At the DFT-PBEsol level, S diffusion along the coincidence interface of Cu(111) with Al-terminated α-Al2O3(0001) (13:4 coincidence cell, rotation angle 13.9°, Al2O3 strained by -4.2% and -4.2%) (remark: the same calculation in r2SCAN missed its lab check; an idealized interface; metastable, as the host can rebuild around the defect; the cell's two interfaces act on each other across the thin layer) shows an activation energy for migration of the S interstitial or interstitialcy along [-101] of 0.56 eV and an activation energy for migration of the S interstitial or interstitialcy along [1-21] of 0.56 eV.